gas-phase dissociative ionization e⁻ + HiPr-amd → (CH3)2CHNHC(CH3)NC(CH3)2⁺ + H + 2 e⁻, parent molecule: N,N'-diisopropylacetamidine | B2GP-PLYP-D3(BJ)//ωB97X-D3(BJ) (remark: this method's mean absolute error is over its lab check's limit) | thermodynamic energy threshold E_thr at 0 K 8.37 eV
(2×2) phase of fcc-site O on Ir(111) at 1/4 ML coverage, Hf atom (bonded to 4 Cl, and to O of the surface) of intact adsorbed HfCl4, coverage 0.98 per nm² | PBEsol ΔSCF on r2SCAN+rVV10 geometries (remark: its lab check passed, but had no case like this; its calibration, in a metal, may not carry over; less sure for a transition metal in a compound) | binding energy Eb of the hafnium 4f7/2 level with respect to the Fermi energy after calibration to one experimental line 15.88 eV
tetragonal (P42/nmc) HfO2 with V on 12.5% of the cation sites and N on 6.25% of the anion sites, stress-free, one quasi-random Hf28V4O60N4 cell | GGA-PBEsol (remark: the same calculation in r2SCAN+rVV10 missed its lab check; the tetragonal cell is distorted, and is tetragonal only on average) | E − E_Pca2_1 5.2 meV per formula unit
single gas-phase pair of neutral Se and Y atoms, lowest electronic state found, relative to the separate atoms | scalar-relativistic LDA (remark: not checked against measurements) | interatomic potential at 2.2 Å -5.591 eV
gaseous SnH2Ph, name: dihydrido(phenyl)tin | ωB97X-D3(BJ) | Hirshfeld atomic charge of Sn 0.29 e | Hirshfeld charge per terminal H on the central Sn atom -0.09 e | Hirshfeld charge on the phenyl ligand -0.10 e | Hirshfeld spin population ρ_spin(Sn) 0.77 | Hirshfeld spin density on each terminal H of the central Sn atom 0.06 | Hirshfeld spin population on the phenyl ligand 0.11
amorphous InGaZnO4 of low density (4.75 g/cm³), O atom (neighbours Ga at 1.82 Å (which has 4 O), Zn at 1.97 Å (4 O), Zn at 2.03 Å (4 O); H at 2.29 Å; 2.29 Å from the defect) at an O vacancy holding one H (charge -1; as H on metal; the missing O was bonded to 3 In; nearest metals In at 1.6 Å, In at 1.9 Å, In at 2.1 Å, Zn at 3.0 Å and Zn at 3.3 Å) | HSE06 on r2SCAN geometries (remark: such values missed their lab check; a learned potential made the glass; it may ionize in a larger cell; metals trap two of the electrons, and in HSE06 such forms are almost never as stable as charge +1; the sign means little, as η is near 1) | nuclear quadrupole coupling constant C_Q of ¹⁷O 5.28 MHz | EFG tensor asymmetry 0.90
a-SiO2 with 4.1 surface OH sites per nm², etch step (*O)SiF3 + HBr(g) → *OH + SiBrF3(g) (HBr breaking the last Si-O back bond; once the site has reacted with 2 HF), at the Si that starts bonded to F at 1.56, F at 1.57, F at 1.57 and O at 1.60 Å, whose 1.60 Å bond breaks, 1.45 nm² cell | r2SCAN+rVV10 (remark: not checked against measurements; one patch of a glass that a learned potential made; one site of one small amorphous model; the surface is metastable, as it has a lower form) | reactant adsorption energy (negative if bound) -0.39 eV | ΔE_rxn with reactants and products at infinite separation 0.61 eV | ΔE on going from isolated reactants to isolated products at the preferred site among those tested 0.44 eV | reaction energy from separated reactants to adsorbed products 0.18 eV
formation of the MoO(OH)⁺/Cl⁻ ion pair in electron collisions with free MoOCl(OH) molecules | ωB97M-V//ωB97X-D3(BJ) (remark: not checked against measurements) | thermodynamic energy threshold E_thr at 0 K 8.62 eV